According to GGA-PBEsol, monoclinic IrRhCo8 (space group P2_1/m, no. 11) (2/2 superlattice) has a mean distance from Ir to its 12 nearest neighbours of 2.539 Å and a mean distance from Rh to its 12 nearest neighbours of 2.538 Å.
According to GGA-PBEsol, monoclinic IrPtCu (space group C2/m, no. 12) has a mean distance from Ir to its 12 nearest neighbours of 2.684 Å.